{"formula": "H2O* + F* → HF* + OH* over Rh(111) at an F precoverage of 11.9 per nm²", "case": "1.01 nm² cell", "xc": "rev-vdW-DF2", "remark": "not checked against measurements; an adsorbed state may be short-lived", "reaction energy at infinite separation of the adsorbed species [eV]": -0.35}
{"formula": "the reaction NH2* → NH* + H* on Ru/Si-terminated CsCl-type RuSi(110) precovered with 14.4 Si per nm²", "case": "0.97 nm² cell", "xc": "optB88-vdW//rev-vdW-DF2", "remark": "not checked against measurements; the surface itself rearranges", "reaction energy at infinite separation of the adsorbed species [eV]": -0.39}
{"formula": "a-As2Se3", "case": "reaction As-Se + HF → As-F + H-Se of one molecule with one As-Se bond, mean over 3 typical bonds", "xc": "r²SCAN on r²SCAN+rVV10 geometries", "remark": "the same calculation in r2SCAN+rVV10 missed its lab check on reaction energies; a learned potential made the glass", "energy change on reaction, starting from the free gas and the gas-free glass (negative when favoured) [eV]": 0.55}
{"formula": "elementary step CH2C(O)CHCC* + * → CH2CCHCC* + O* on NiAl(100) with Al termination", "xc": "RPBE//rev-vdW-DF2", "remark": "not checked against measurements", "reaction energy at infinite separation of the adsorbed species [eV]": -0.23}
{"formula": "SiH2Cl2* → SiHCl2* + H* on Ni/Si-terminated NiSi(111) with 1.9 (Cp) per nm² already adsorbed", "case": "1.54 nm² cell", "xc": "rev-vdW-DF2", "remark": "not checked against measurements; an adsorbed state may be short-lived", "reaction energy at infinite separation of the adsorbed species [eV]": -1.36}
{"formula": "the reaction CH2CH* + O* → CH2C* + OH* on Ir(100)", "xc": "optB88-vdW//rev-vdW-DF2", "remark": "not checked against measurements", "reaction energy at infinite separation of the adsorbed species [eV]": -0.24}
{"formula": "H/Ge(111) at a coverage of one H on every top-layer Ge atom", "case": "etch step (*Ge)SiF3 → *GeF + SiF2(g) (SiF2 leaving), 1.25 nm² cell", "xc": "rev-vdW-DF2//r²SCAN+rVV10", "remark": "r2SCAN+rVV10 missed its lab check on desorption", "reaction energy ΔE with the products at infinite separation [eV]": 2.68, "desorption energy E_des of the volatile product [eV]": 0.33}
{"formula": "bond-breaking step that turns adsorbed PH3 into adsorbed PH2 plus hydrogen adatom on Al/Ru-terminated RuAl(110)", "xc": "rev-vdW-DF2", "remark": "not checked against measurements", "reaction energy at infinite separation of the adsorbed species [eV]": -1.01}
{"formula": "amorphous Si3N4 with 4.3 × 10¹⁴ F/cm² and 4.3 × 10¹⁴ NH/cm²", "case": "etch step ClF3(g) → ClF2 (on a further N) + F (on the site's own Si), with none of the surface's bonds parted (the first reaction of ClF3 near the Si-N back bond of (*N)SiF3; once the site has reacted with 2 HF), at a site with one Si that starts bonded to F at 1.57, F at 1.58, F at 1.58 and N at 1.67 Å, 1.16 nm² cell", "xc": "r²SCAN+rVV10", "remark": "not checked against measurements; its edge-sharing tetrahedra may be unusually reactive; one patch of a glass that a learned potential made; one site of one small amorphous model; the product is barely a minimum; the surface is metastable, as it has a lower form", "product energy relative to the separated reactants [eV]": -1.14}
{"formula": "reaction Cu(cyclo[CCHCHCHCH])(P(CH3)3)* → Cu(P(CH3)3)* + cyclo[CCHCHCHCH]* on Al/Cu-terminated θ-CuAl2(101)", "xc": "r²SCAN+rVV10//rev-vdW-DF2", "remark": "this method puts whole depositions too far uphill", "reaction energy at infinite separation of the adsorbed species [eV]": -0.59}
{"formula": "Si0.5Ge0.5(100)-(2×1), with one F on each dimer atom", "case": "etch step (*Ge)GeF3 + F2(g) → *GeF + GeF4(g) (F2 breaking the last Ge-Ge back bond; once the site has reacted with 2 F2), 1.22 nm² cell", "xc": "rev-vdW-DF2//r²SCAN+rVV10", "remark": "not checked against measurements; one random arrangement of the alloy", "overall reaction energy, separated reactants to separated products [eV]": -5.06}
{"formula": "decomposition of MoOBr* into MoO* and Br* over the Mo/Si-terminated (110) facet of MoSi2 in its tetragonal phase", "xc": "RPBE//rev-vdW-DF2", "remark": "this method puts whole depositions too far uphill", "reaction energy at infinite separation of the adsorbed species [eV]": 1.19}
{"formula": "bond-breaking step that turns adsorbed CH3CNHCH3 into adsorbed CH3CNHCH2 plus hydrogen adatom on Co/Si-terminated CoSi2(110)", "xc": "RPBE//rev-vdW-DF2", "remark": "not checked against measurements", "reaction energy at infinite separation of the adsorbed species [eV]": 0.15}
{"formula": "(2×1) Si(100) with F on every dimer atom, one each", "case": "etch step (*Si)2CF2 + F(g) → (*Si)CF3 + *Si• (F• breaking the C-Si back bond, from the C side; once the site has reacted with 1 F2; C in place of the reacting Si atom), 1.18 nm² cell", "xc": "r²SCAN+rVV10", "remark": "not checked against measurements; its electronic state is in doubt", "reaction energy relative to the separated reactants [eV]": -2.79}
{"formula": "surface reaction CH3CCH* → CH2CCH* + H* over η2-CuAl(001) (Al/Cu termination, b < c < a setting)", "xc": "r²SCAN+rVV10//rev-vdW-DF2", "remark": "not checked against measurements", "reaction energy at infinite separation of the adsorbed species [eV]": 0.26}
{"formula": "a-SiC:H with 42 at.% H (modeled as Si40C44H60)", "case": "reaction Si-C + H2S → Si-SH + H-C of one molecule with one Si-C bond, at one 1.9 Å bond picked as typical, with the attacked Si bonded to 4 C, and the leaving C to 2 H and 2 Si at angles of 106°, 108° and 109° to the bond", "xc": "rev-vdW-DF2 on r²SCAN+rVV10 geometries", "remark": "the same calculation in r2SCAN+rVV10 missed its lab check on reaction energies; the glass is a bond-switching model", "energy change on reaction, starting from the free gas and the gas-free glass (negative when favoured) [eV]": 2.24}
{"formula": "hydroxylated anatase-phase TiO2 (001), terminal OH site density 4.7 per nm²", "case": "reaction O-H* + Si2Cl6 → O-Si(SiCl3)Cl2* + HCl (first ligand exchange; SiCl3 = trichlorosilyl), 1.28 nm² cell", "xc": "HSE06-D3(BJ)//r²SCAN+rVV10", "remark": "not checked against measurements; other bonds change too", "reaction energy ΔE, separated reactants → separated products [eV]": -0.26, "reaction energy to the adsorbed product state, referenced to the separated reactants, before desorption [eV]": -0.31, "desorption energy of the gas-phase product [eV]": 0.05}
{"formula": "amorphous SiO2 with 4.1 × 10¹⁴ OH groups/cm²", "case": "reaction O-H* + O-Sn(OH)3* → (O)2Sn(OH)2* + H2O (condensation; following O-H* + SnCl4 → O-SnCl3* + HCl and then O-SnCl3* + H2O → O-SnCl2(OH)* + HCl and then O-SnCl2(OH)* + H2O → O-SnCl(OH)2* + HCl and then O-SnCl(OH)2* + H2O → O-Sn(OH)3* + HCl; the grafted Sn is bonded to one O and one OH of the surface), 1.45 nm² cell", "xc": "HSE06-D3(BJ)//r²SCAN+rVV10 with a ωB97M-V cluster correction", "remark": "not checked against measurements; one patch of a glass that a learned potential made", "reaction energy ΔE with the products at infinite separation [eV]": 0.51, "energy change to the adsorbed products, before desorption [eV]": -0.32, "E_des of the gas-phase product [eV]": 0.83}
{"formula": "reaction CH3C(O)CHC(CH2)O* → CH3C(O)CHCCH2* + O* on Si-terminated IrSi(011) (axes b < a < c) precovered with 2.5 OH per nm²", "case": "1.57 nm² cell", "xc": "RPBE//rev-vdW-DF2", "remark": "not checked against measurements", "reaction energy at infinite separation of the adsorbed species [eV]": 0.83}
{"formula": "decomposition of surface-bound CF3 to surface-bound CF2 and fluorine adatom on Pt(111)", "xc": "rev-vdW-DF2", "remark": "not checked against measurements", "reaction energy at infinite separation of the adsorbed species [eV]": 0.65}
{"formula": "the reaction Ti(HN(CH3)2)(N(CH3)2)(NH2)(Cp)* → Ti(N(CH3)2)(NH2)(Cp)* + HN(CH3)2* on N/Ti-terminated TiN(100)", "xc": "rev-vdW-DF2", "remark": "this method puts whole depositions too far uphill", "reaction energy at infinite separation of the adsorbed species [eV]": -1.55}
{"formula": "decomposition of surface-bound Al(CH2CHCH2)(C2H5)2 to surface-bound Al(C2H5)2 and CH2CHCH2 on aluminum-terminated Ni2Al3(10-11)", "xc": "r²SCAN+rVV10//rev-vdW-DF2", "remark": "this method puts whole depositions too far uphill", "reaction energy at infinite separation of the adsorbed species [eV]": -0.43}
{"formula": "the reaction SiH2OCH(CH3)2* → SiHOCH(CH3)2* + H* on Si/Ti-terminated C54-TiSi2(131) (axes a < b < c)", "xc": "rev-vdW-DF2", "remark": "not checked against measurements", "reaction energy at infinite separation of the adsorbed species [eV]": 0.08}
{"formula": "the reaction Al(C2H5)I2* → Al(C2H5)I* + I* on Al-terminated D023-ZrAl3(110)", "xc": "optB88-vdW//rev-vdW-DF2", "remark": "this method puts whole depositions too far uphill", "reaction energy at infinite separation of the adsorbed species [eV]": -0.22}